Relaxed structures from a DFT study of WO2Cl2 adsorbed on Si-terminated tetragonal WSi2(112) precovered with 4.8 CH3 per nm²

They can include metastable forms and reference structures, such as a clean host or a free molecule. Learned potentials proposed many of the starting structures, and made any amorphous part.

A slab (C6Cl2H18O2Si60W25), relaxed in rev-vdW-DF2 with the first 48 atoms held:
113
Lattice="12.8777 0 0 -3.2607 9.6582 0 0 0 27.5" pbc="T T F"
Si 3.079 3.092 6
Si 9.518 3.092 6
Si -0.154 6.311 6
Si 6.285 6.311 6
Si 3.051 9.531 6
Si 9.49 9.531 6
Si 5.51 2.3 6.67
Si 11.949 2.3 6.67
Si 2.276 5.519 6.67
Si 8.715 5.519 6.67
Si -0.957 8.739 6.67
Si 5.482 8.739 6.67
W 1.479 1.485 7.322
W 7.918 1.485 7.322
W 4.685 4.705 7.322
W 11.124 4.705 7.322
W 1.451 7.924 7.322
W 7.89 7.924 7.322
Si 3.887 0.671 7.973
Si 10.326 0.671 7.973
Si 0.654 3.89 7.973
Si 7.093 3.89 7.973
Si 3.86 7.109 7.973
Si 10.299 7.109 7.973
Si 3.085 3.098 8.643
Si 9.524 3.098 8.643
Si -0.148 6.317 8.643
Si 6.29 6.317 8.643
Si 3.057 9.537 8.643
Si 9.496 9.537 8.643
W 5.493 2.283 9.294
W 11.932 2.283 9.294
W 2.26 5.503 9.294
W 8.699 5.503 9.294
W -0.973 8.722 9.294
W 5.465 8.722 9.294
Si 1.462 1.468 9.946
Si 7.901 1.468 9.946
Si 4.668 4.688 9.946
Si 11.107 4.688 9.946
Si 1.435 7.907 9.946
Si 7.874 7.907 9.946
Si 3.893 0.676 10.616
Si 10.332 0.676 10.616
Si 0.66 3.896 10.616
Si 7.099 3.896 10.616
Si 3.866 7.115 10.616
Si 10.304 7.115 10.616
W 3.077 3.087 11.223
W 6.286 6.306 11.221
W 9.52 3.108 11.258
W -0.16 6.323 11.261
W 3.051 9.542 11.251
W 9.496 9.514 11.275
Si 5.472 2.325 11.92
Si 11.955 2.306 11.905
Si 2.296 5.471 11.935
Si 8.701 5.505 11.903
Si 5.481 8.707 11.895
Si -0.978 8.771 11.93
Si 4.722 4.724 12.665
Si 1.492 7.912 12.656
Si 1.535 1.529 12.792
Si 7.858 1.455 12.803
Si 11.099 4.682 12.779
Si 7.803 7.918 12.769
W 10.318 0.694 13.11
W 0.665 3.916 13.15
W 3.902 7.121 13.144
W 3.942 0.712 13.159
W 7.106 3.915 13.158
W 10.328 7.168 13.261
Si -0.077 6.235 13.839
Si 9.444 3.044 13.858
Si 3.003 9.472 13.86
Si 9.403 9.627 13.85
Si 8.364 5.865 14.39
Si 5.503 2.386 14.534
Si 2.84 2.828 14.522
Si 2.531 5.341 14.539
Si 5.92 6.077 14.454
Si -0.447 8.568 14.524
Si 5.433 8.873 14.502
Si 11.879 2.401 14.554
W 10.32 7.224 15.79
O 8.789 6.052 16.019
O -1.008 8.377 16.1
H 1.855 1.341 16.282
C 2.343 2.329 16.3
C 5.696 5.651 16.302
C 5.807 2.077 16.395
C 11.551 2.281 16.424
H 4.974 4.824 16.362
C 2.23 5.761 16.378
H 1.973 6.831 16.439
C 5.393 9.058 16.396
H 6.892 1.95 16.533
H 8.668 0.477 16.628
H 10.973 1.37 16.618
H 5.288 1.171 16.739
H 1.651 3.057 16.743
H 10.948 3.148 16.722
Cl -1.26 5.544 16.688
H 1.399 5.185 16.802
H 6.642 5.326 16.753
H 4.489 8.61 16.833
H 5.298 6.496 16.878
H 6.287 8.606 16.851
Cl 9.039 8.831 16.867
H -0.409 2.26 17.026
H 3.222 2.251 16.956
H 5.498 2.927 17.019
H 3.13 5.591 16.984

A slab (C6Cl2H18O2Si60W25), relaxed in rev-vdW-DF2 with the first 48 atoms held:
113
Lattice="12.8777 0 0 -3.2607 9.6582 0 0 0 27.5" pbc="T T F"
Si 3.079 3.092 6
Si 9.518 3.092 6
Si -0.154 6.311 6
Si 6.285 6.311 6
Si 3.051 9.531 6
Si 9.49 9.531 6
Si 5.51 2.3 6.67
Si 11.949 2.3 6.67
Si 2.276 5.519 6.67
Si 8.715 5.519 6.67
Si -0.957 8.739 6.67
Si 5.482 8.739 6.67
W 1.479 1.485 7.322
W 7.918 1.485 7.322
W 4.685 4.705 7.322
W 11.124 4.705 7.322
W 1.451 7.924 7.322
W 7.89 7.924 7.322
Si 3.887 0.671 7.973
Si 10.326 0.671 7.973
Si 0.654 3.89 7.973
Si 7.093 3.89 7.973
Si 3.86 7.109 7.973
Si 10.299 7.109 7.973
Si 3.085 3.098 8.643
Si 9.524 3.098 8.643
Si -0.148 6.317 8.643
Si 6.29 6.317 8.643
Si 3.057 9.537 8.643
Si 9.496 9.537 8.643
W 5.493 2.283 9.294
W 11.932 2.283 9.294
W 2.26 5.503 9.294
W 8.699 5.503 9.294
W -0.973 8.722 9.294
W 5.465 8.722 9.294
Si 1.462 1.468 9.946
Si 7.901 1.468 9.946
Si 4.668 4.688 9.946
Si 11.107 4.688 9.946
Si 1.435 7.907 9.946
Si 7.874 7.907 9.946
Si 3.893 0.676 10.616
Si 10.332 0.676 10.616
Si 0.66 3.896 10.616
Si 7.099 3.896 10.616
Si 3.866 7.115 10.616
Si 10.304 7.115 10.616
W 6.281 6.31 11.214
W 3.084 3.083 11.295
W 9.53 3.106 11.304
W -0.173 6.323 11.272
W 3.052 9.54 11.266
W 9.499 9.508 11.293
Si 5.506 2.302 11.909
Si 2.281 5.51 11.913
Si 8.692 5.511 11.906
Si -0.97 8.729 11.942
Si 5.475 8.705 11.909
Si 11.923 2.291 12.041
Si 1.543 1.448 12.544
Si 1.483 7.913 12.634
Si 11.144 4.703 12.734
Si 4.73 4.751 12.668
Si 7.811 7.918 12.682
Si 7.838 1.439 12.81
W 0.735 3.905 13.141
W 10.287 0.634 13.165
W 3.925 0.679 13.173
W 7.088 3.922 13.156
W 3.876 7.125 13.152
W 10.291 7.179 13.286
Si 9.353 3.152 13.843
Si 3.162 3.094 13.884
Si -0.081 6.191 13.854
Si 3.005 9.442 13.877
Si 9.384 9.638 13.883
Si 8.302 5.867 14.404
Si 5.874 6.026 14.525
Si 5.561 8.629 14.52
Si 5.717 2.211 14.558
Si 2.504 5.436 14.562
Si -0.444 8.489 14.555
Si 0.784 2.057 14.803
H 10.561 1.082 15.125
C 10.229 2.189 15.214
H 11.149 2.724 15.499
W 10.258 7.193 15.801
O 8.71 6.053 16.039
H 9.524 2.162 16.059
O -1.033 8.28 16.135
C 5.635 5.503 16.344
H 4.941 4.653 16.377
C 2.18 5.572 16.431
C 5.336 8.88 16.399
C 5.712 1.997 16.457
H 8.434 0.291 16.602
C 1.386 1.863 16.59
Cl -1.373 5.383 16.594
H 1.738 6.565 16.62
H 5.57 0.941 16.727
H 1.783 0.859 16.791
H 2.157 2.617 16.805
H 1.459 4.817 16.771
H 6.597 5.184 16.767
H 4.453 8.329 16.754
Cl 8.946 8.885 16.771
H 6.657 2.364 16.885
H 4.892 2.573 16.91
H 3.103 5.494 17.019
H 5.229 6.311 16.966
H 6.224 8.555 16.959
H 0.53 2.04 17.261

A slab (C6Cl2H18O2Si60W25), relaxed in rev-vdW-DF2 with the first 48 atoms held:
113
Lattice="12.8777 0 0 -3.2607 9.6582 0 0 0 27.5" pbc="T T F"
Si 3.079 3.092 6
Si 9.518 3.092 6
Si -0.154 6.311 6
Si 6.285 6.311 6
Si 3.051 9.531 6
Si 9.49 9.531 6
Si 5.51 2.3 6.67
Si 11.949 2.3 6.67
Si 2.276 5.519 6.67
Si 8.715 5.519 6.67
Si -0.957 8.739 6.67
Si 5.482 8.739 6.67
W 1.479 1.485 7.322
W 7.918 1.485 7.322
W 4.685 4.705 7.322
W 11.124 4.705 7.322
W 1.451 7.924 7.322
W 7.89 7.924 7.322
Si 3.887 0.671 7.973
Si 10.326 0.671 7.973
Si 0.654 3.89 7.973
Si 7.093 3.89 7.973
Si 3.86 7.109 7.973
Si 10.299 7.109 7.973
Si 3.085 3.098 8.643
Si 9.524 3.098 8.643
Si -0.148 6.317 8.643
Si 6.29 6.317 8.643
Si 3.057 9.537 8.643
Si 9.496 9.537 8.643
W 5.493 2.283 9.294
W 11.932 2.283 9.294
W 2.26 5.503 9.294
W 8.699 5.503 9.294
W -0.973 8.722 9.294
W 5.465 8.722 9.294
Si 1.462 1.468 9.946
Si 7.901 1.468 9.946
Si 4.668 4.688 9.946
Si 11.107 4.688 9.946
Si 1.435 7.907 9.946
Si 7.874 7.907 9.946
Si 3.893 0.676 10.616
Si 10.332 0.676 10.616
Si 0.66 3.896 10.616
Si 7.099 3.896 10.616
Si 3.866 7.115 10.616
Si 10.304 7.115 10.616
W 3.076 3.086 11.219
W 6.291 6.312 11.237
W 9.517 3.11 11.268
W -0.163 6.319 11.279
W 3.045 9.542 11.256
W 9.504 9.51 11.281
Si 5.469 2.303 11.927
Si 11.96 2.292 11.91
Si 2.277 5.473 11.945
Si 8.662 5.54 11.911
Si 5.485 8.693 11.916
Si -0.975 8.759 11.935
Si 4.686 4.707 12.523
Si 11.123 4.661 12.739
Si 1.493 7.905 12.657
Si 7.872 7.943 12.656
Si 1.539 1.522 12.756
Si 7.842 1.469 12.786
W 10.316 0.687 13.119
W 3.929 0.701 13.171
W 0.669 3.901 13.165
W 7.075 3.944 13.171
W 3.909 7.104 13.156
W 10.321 7.135 13.277
Si 9.506 2.99 13.857
Si -0.063 6.223 13.884
Si 2.965 9.483 13.867
Si 9.403 9.582 13.852
Si 5.748 5.818 14.439
Si 8.84 5.303 14.452
Si -0.477 8.563 14.539
Si 5.295 9.021 14.513
Si 12.032 2.281 14.58
Si 5.424 2.45 14.556
Si 2.822 2.799 14.552
Si 2.549 5.309 14.571
W 10.287 7.186 15.799
O 9.027 5.701 16.068
O -1.127 8.423 16.101
H 1.779 1.309 16.265
C 2.314 2.269 16.318
C 5.932 5.914 16.324
C 5.733 2.191 16.424
C 11.646 2.218 16.44
C 2.381 5.628 16.444
C 5.218 9.191 16.407
H 6.796 6.565 16.537
H 8.47 0.609 16.645
H 10.903 1.433 16.626
H 6.82 2.215 16.598
H 2.323 6.716 16.613
H 11.226 3.188 16.738
Cl -1.067 5.644 16.694
H 5.327 1.231 16.773
H 1.661 3.013 16.792
H 6.175 4.932 16.752
H 5.049 6.345 16.811
Cl 8.753 8.598 16.78
H 4.309 8.727 16.818
H 1.48 5.165 16.86
H 6.099 8.749 16.889
H -0.339 2.017 17.048
H 3.191 2.119 16.963
H 5.283 2.999 17.019
H 3.258 5.237 16.979

A slab (C6Cl2H18O2Si60W25), relaxed in rev-vdW-DF2 with the first 48 atoms held:
113
Lattice="12.8777 0 0 -3.2607 9.6582 0 0 0 27.5" pbc="T T F"
Si 3.079 3.092 6
Si 9.518 3.092 6
Si -0.154 6.311 6
Si 6.285 6.311 6
Si 3.051 9.531 6
Si 9.49 9.531 6
Si 5.51 2.3 6.67
Si 11.949 2.3 6.67
Si 2.276 5.519 6.67
Si 8.715 5.519 6.67
Si -0.957 8.739 6.67
Si 5.482 8.739 6.67
W 1.479 1.485 7.322
W 7.918 1.485 7.322
W 4.685 4.705 7.322
W 11.124 4.705 7.322
W 1.451 7.924 7.322
W 7.89 7.924 7.322
Si 3.887 0.671 7.973
Si 10.326 0.671 7.973
Si 0.654 3.89 7.973
Si 7.093 3.89 7.973
Si 3.86 7.109 7.973
Si 10.299 7.109 7.973
Si 3.085 3.098 8.643
Si 9.524 3.098 8.643
Si -0.148 6.317 8.643
Si 6.29 6.317 8.643
Si 3.057 9.537 8.643
Si 9.496 9.537 8.643
W 5.493 2.283 9.294
W 11.932 2.283 9.294
W 2.26 5.503 9.294
W 8.699 5.503 9.294
W -0.973 8.722 9.294
W 5.465 8.722 9.294
Si 1.462 1.468 9.946
Si 7.901 1.468 9.946
Si 4.668 4.688 9.946
Si 11.107 4.688 9.946
Si 1.435 7.907 9.946
Si 7.874 7.907 9.946
Si 3.893 0.676 10.616
Si 10.332 0.676 10.616
Si 0.66 3.896 10.616
Si 7.099 3.896 10.616
Si 3.866 7.115 10.616
Si 10.304 7.115 10.616
W 3.044 9.536 11.225
W 3.081 3.082 11.278
W 9.535 3.105 11.296
W -0.172 6.322 11.275
W 6.289 6.317 11.259
W 9.505 9.512 11.287
Si 5.517 2.268 11.903
Si 2.264 5.529 11.905
Si 8.72 5.518 11.889
Si -0.958 8.722 11.931
Si 5.447 8.743 11.903
Si 11.926 2.293 12.032
Si 1.547 1.433 12.535
Si 1.525 7.974 12.644
Si 4.672 4.696 12.713
Si 11.158 4.7 12.747
Si 7.804 1.419 12.839
Si 7.803 7.906 12.761
W 7.093 3.912 13.132
W 3.862 7.136 13.143
W 10.274 0.646 13.163
W 3.933 0.688 13.173
W 0.749 3.9 13.15
W 10.296 7.169 13.298
Si 3.143 3.064 13.85
Si 9.376 3.149 13.819
Si -0.037 6.201 13.859
Si 6.155 6.304 13.866
Si 9.373 9.626 13.875
Si 5.669 2.258 14.521
Si 8.424 5.724 14.461
Si -0.473 8.479 14.525
Si 5.288 8.883 14.503
Si 2.771 9.287 14.496
Si 2.584 5.398 14.552
Si 0.79 2.034 14.803
H 10.559 1.083 15.129
C 10.209 2.184 15.218
H 11.114 2.723 15.54
W 10.277 7.178 15.821
H 9.471 2.144 16.034
O 8.73 6.007 16.088
O -1.026 8.274 16.124
C 5.59 2.545 16.403
C 2.475 5.351 16.449
C 5.547 8.678 16.378
C 2.393 8.984 16.358
H 6.553 8.269 16.541
C 1.425 1.783 16.574
H 5.371 3.615 16.55
Cl -1.306 5.387 16.586
H 2.592 7.941 16.628
H 1.343 9.21 16.59
H 2.321 2.394 16.749
H 1.664 0.733 16.781
H 2.133 4.378 16.82
H 1.75 6.102 16.796
H 4.811 7.983 16.8
Cl 8.993 8.861 16.821
H 4.828 1.941 16.912
H 6.574 2.346 16.857
H 3.46 5.583 16.886
H 5.478 9.636 16.918
H 3.021 9.617 17.001
H 0.636 2.11 17.271

A slab (C6Cl2H18O2Si60W25), relaxed in rev-vdW-DF2 with the first 48 atoms held:
113
Lattice="12.8777 0 0 -3.2607 9.6582 0 0 0 27.5" pbc="T T F"
Si 3.079 3.092 6
Si 9.518 3.092 6
Si -0.154 6.311 6
Si 6.285 6.311 6
Si 3.051 9.531 6
Si 9.49 9.531 6
Si 5.51 2.3 6.67
Si 11.949 2.3 6.67
Si 2.276 5.519 6.67
Si 8.715 5.519 6.67
Si -0.957 8.739 6.67
Si 5.482 8.739 6.67
W 1.479 1.485 7.322
W 7.918 1.485 7.322
W 4.685 4.705 7.322
W 11.124 4.705 7.322
W 1.451 7.924 7.322
W 7.89 7.924 7.322
Si 3.887 0.671 7.973
Si 10.326 0.671 7.973
Si 0.654 3.89 7.973
Si 7.093 3.89 7.973
Si 3.86 7.109 7.973
Si 10.299 7.109 7.973
Si 3.085 3.098 8.643
Si 9.524 3.098 8.643
Si -0.148 6.317 8.643
Si 6.29 6.317 8.643
Si 3.057 9.537 8.643
Si 9.496 9.537 8.643
W 5.493 2.283 9.294
W 11.932 2.283 9.294
W 2.26 5.503 9.294
W 8.699 5.503 9.294
W -0.973 8.722 9.294
W 5.465 8.722 9.294
Si 1.462 1.468 9.946
Si 7.901 1.468 9.946
Si 4.668 4.688 9.946
Si 11.107 4.688 9.946
Si 1.435 7.907 9.946
Si 7.874 7.907 9.946
Si 3.893 0.676 10.616
Si 10.332 0.676 10.616
Si 0.66 3.896 10.616
Si 7.099 3.896 10.616
Si 3.866 7.115 10.616
Si 10.304 7.115 10.616
W 9.515 3.086 11.211
W 3.078 3.098 11.256
W -0.15 6.313 11.256
W 6.306 6.335 11.308
W 3.06 9.542 11.268
W 9.493 9.543 11.254
Si 5.511 2.291 11.908
Si 11.909 2.317 11.899
Si 2.267 5.518 11.891
Si 8.701 5.502 11.938
Si -0.95 8.739 11.884
Si 5.492 8.726 11.941
Si 7.929 7.959 12.64
Si 7.943 1.546 12.682
Si 4.63 4.649 12.679
Si 1.433 1.455 12.79
Si 11.072 4.628 12.813
Si 1.433 7.893 12.824
W 3.891 0.69 13.134
W 0.663 3.906 13.134
W 10.349 7.129 13.12
W 10.345 0.738 13.16
W 7.097 3.918 13.164
W 3.889 7.101 13.16
Si 3.021 3.061 13.858
Si -0.19 6.264 13.852
Si 9.429 9.454 13.867
Si 2.959 9.565 13.866
Si 6.103 6.091 13.998
Si 5.256 8.986 14.439
Si 12.035 2.314 14.516
Si 9.245 2.777 14.474
Si 9.127 5.234 14.48
Si 2.275 5.588 14.534
Si -0.947 8.829 14.513
Si 5.421 2.484 14.559
O 6.877 6.937 15.304
C 8.844 2.447 16.314
C 9.314 5.605 16.346
H 8.515 1.405 16.433
C -0.609 2.234 16.401
C 5.251 2.373 16.446
C 2.141 5.533 16.424
C -0.913 8.783 16.411
H 9.306 6.696 16.476
H 0.47 2.095 16.586
H 4.325 1.847 16.718
H 8.037 3.105 16.658
H 1.284 4.92 16.737
H 10.288 5.219 16.691
W 5.991 7.878 16.656
H 0.109 8.54 16.742
H 2.096 0.123 16.805
H 2.03 6.554 16.822
H -1.615 8.048 16.829
H 11.71 1.412 16.871
H 6.102 1.828 16.88
H -0.899 3.192 16.862
H 5.238 3.388 16.875
H 3.063 5.112 16.853
H 9.715 2.589 16.968
H 8.516 5.168 16.96
O 7.148 8.939 17.325
Cl 3.981 8.828 17.371
Cl 5.529 5.973 17.91

A slab (C6Cl2H18O2Si60W25), relaxed in rev-vdW-DF2 with the first 48 atoms held:
113
Lattice="12.8777 0 0 -3.2607 9.6582 0 0 0 27.5" pbc="T T F"
Si 3.079 3.092 6
Si 9.518 3.092 6
Si -0.154 6.311 6
Si 6.285 6.311 6
Si 3.051 9.531 6
Si 9.49 9.531 6
Si 5.51 2.3 6.67
Si 11.949 2.3 6.67
Si 2.276 5.519 6.67
Si 8.715 5.519 6.67
Si -0.957 8.739 6.67
Si 5.482 8.739 6.67
W 1.479 1.485 7.322
W 7.918 1.485 7.322
W 4.685 4.705 7.322
W 11.124 4.705 7.322
W 1.451 7.924 7.322
W 7.89 7.924 7.322
Si 3.887 0.671 7.973
Si 10.326 0.671 7.973
Si 0.654 3.89 7.973
Si 7.093 3.89 7.973
Si 3.86 7.109 7.973
Si 10.299 7.109 7.973
Si 3.085 3.098 8.643
Si 9.524 3.098 8.643
Si -0.148 6.317 8.643
Si 6.29 6.317 8.643
Si 3.057 9.537 8.643
Si 9.496 9.537 8.643
W 5.493 2.283 9.294
W 11.932 2.283 9.294
W 2.26 5.503 9.294
W 8.699 5.503 9.294
W -0.973 8.722 9.294
W 5.465 8.722 9.294
Si 1.462 1.468 9.946
Si 7.901 1.468 9.946
Si 4.668 4.688 9.946
Si 11.107 4.688 9.946
Si 1.435 7.907 9.946
Si 7.874 7.907 9.946
Si 3.893 0.676 10.616
Si 10.332 0.676 10.616
Si 0.66 3.896 10.616
Si 7.099 3.896 10.616
Si 3.866 7.115 10.616
Si 10.304 7.115 10.616
W 3.086 3.1 11.255
W 9.525 3.101 11.258
W -0.147 6.32 11.26
W 6.291 6.319 11.256
W 3.058 9.538 11.263
W 9.497 9.539 11.257
Si 5.511 2.299 11.889
Si 11.948 2.302 11.887
Si 2.275 5.523 11.89
Si 8.715 5.521 11.887
Si -0.955 8.739 11.89
Si 5.48 8.741 11.889
Si 1.452 1.461 12.789
Si 7.892 1.461 12.801
Si 4.658 4.679 12.791
Si 11.099 4.683 12.795
Si 1.429 7.904 12.808
Si 7.863 7.9 12.794
W 3.905 0.693 13.141
W 10.346 0.692 13.136
W 0.673 3.909 13.138
W 7.112 3.911 13.136
W 3.881 7.127 13.142
W 10.316 7.13 13.139
Si 3.04 3.058 13.864
Si 9.483 3.059 13.869
Si -0.189 6.28 13.873
Si 6.252 6.273 13.866
Si 3.019 9.499 13.889
Si 9.453 9.499 13.867
Si 11.992 2.348 14.51
Si 5.528 2.377 14.509
Si 2.335 5.548 14.514
Si 8.758 5.567 14.511
Si -0.94 8.811 14.514
Si 5.556 8.761 14.508
C 11.981 2.338 16.412
C 5.474 2.473 16.405
C 2.312 5.503 16.413
C 8.745 5.554 16.413
C 5.653 8.714 16.404
C -0.979 8.796 16.413
H 5.29 3.52 16.698
H 6.702 8.543 16.697
H 8.6 0.026 16.82
H 2.067 0.155 16.782
H 11.245 1.628 16.816
H 4.682 1.833 16.82
H 0.107 2.07 16.78
H 6.446 2.169 16.826
H -1.132 3.35 16.779
H 1.623 4.735 16.793
H 8.03 4.82 16.814
H 3.328 5.298 16.789
H 9.755 5.313 16.782
H 2.007 6.493 16.786
H 8.48 6.558 16.784
H 5.024 7.915 16.821
H -1.74 8.102 16.8
H 0.014 8.504 16.787
O 2.411 8.89 17.291
W 2.743 9.162 18.955
O 7.172 0.753 19.064
Cl 3.567 7.259 19.858
Cl 4.094 0.15 19.979

A slab (C6H18Si60W24), relaxed in rev-vdW-DF2 with the first 48 atoms held:
108
Lattice="12.8777 0 0 -3.2607 9.6582 0 0 0 27.5" pbc="T T F"
Si 3.079 3.092 6
Si 9.518 3.092 6
Si -0.154 6.311 6
Si 6.285 6.311 6
Si 3.051 9.531 6
Si 9.49 9.531 6
Si 5.51 2.3 6.67
Si 11.949 2.3 6.67
Si 2.276 5.519 6.67
Si 8.715 5.519 6.67
Si -0.957 8.739 6.67
Si 5.482 8.739 6.67
W 1.479 1.485 7.322
W 7.918 1.485 7.322
W 4.685 4.705 7.322
W 11.124 4.705 7.322
W 1.451 7.924 7.322
W 7.89 7.924 7.322
Si 3.887 0.671 7.973
Si 10.326 0.671 7.973
Si 0.654 3.89 7.973
Si 7.093 3.89 7.973
Si 3.86 7.109 7.973
Si 10.299 7.109 7.973
Si 3.085 3.098 8.643
Si 9.524 3.098 8.643
Si -0.148 6.317 8.643
Si 6.29 6.317 8.643
Si 3.057 9.537 8.643
Si 9.496 9.537 8.643
W 5.493 2.283 9.294
W 11.932 2.283 9.294
W 2.26 5.503 9.294
W 8.699 5.503 9.294
W -0.973 8.722 9.294
W 5.465 8.722 9.294
Si 1.462 1.468 9.946
Si 7.901 1.468 9.946
Si 4.668 4.688 9.946
Si 11.107 4.688 9.946
Si 1.435 7.907 9.946
Si 7.874 7.907 9.946
Si 3.893 0.676 10.616
Si 10.332 0.676 10.616
Si 0.66 3.896 10.616
Si 7.099 3.896 10.616
Si 3.866 7.115 10.616
Si 10.304 7.115 10.616
W 6.277 6.314 11.229
W 3.075 3.083 11.302
W 9.53 3.097 11.3
W -0.163 6.313 11.27
W 3.05 9.541 11.268
W 9.495 9.521 11.279
Si 5.502 2.305 11.896
Si 2.278 5.522 11.905
Si 8.715 5.497 11.865
Si -0.964 8.726 11.88
Si 5.475 8.712 11.908
Si 11.922 2.292 12.032
Si 1.528 1.446 12.558
Si 7.842 7.953 12.63
Si 4.718 4.746 12.694
Si 1.454 7.877 12.737
Si 7.853 1.444 12.799
Si 11.135 4.709 12.758
W 10.296 0.637 13.166
W 3.921 0.686 13.182
W 0.728 3.907 13.154
W 7.08 3.921 13.151
W 3.89 7.127 13.163
W 10.312 7.174 13.193
Si 9.354 3.186 13.846
Si 3.146 3.097 13.891
Si -0.133 6.197 13.878
Si 3.027 9.453 13.869
Si 9.422 9.565 13.879
Si 8.339 5.947 14.219
Si -0.688 8.565 14.336
Si 5.743 2.178 14.544
Si 2.485 5.463 14.547
Si 5.934 6.015 14.53
Si 5.593 8.619 14.509
Si 0.701 2.045 14.779
H 10.551 1.103 15.131
C 10.213 2.206 15.223
H 11.129 2.743 15.518
H 9.495 2.17 16.058
H 5.058 4.641 16.425
C 5.723 5.513 16.363
C 2.174 5.552 16.429
C 5.427 8.895 16.396
C 5.71 2 16.451
H 8.449 0.295 16.581
C 1.212 1.72 16.581
H 1.743 0.762 16.68
H 5.634 0.939 16.73
H 1.357 4.88 16.726
H 1.882 6.587 16.672
H 6.701 5.215 16.772
H 4.616 8.288 16.821
H 6.618 2.433 16.899
H 4.838 2.523 16.872
H 6.369 8.658 16.916
H 1.851 2.528 16.966
H 3.076 5.311 17.009
H 5.307 6.313 16.986
H 0.299 1.675 17.198
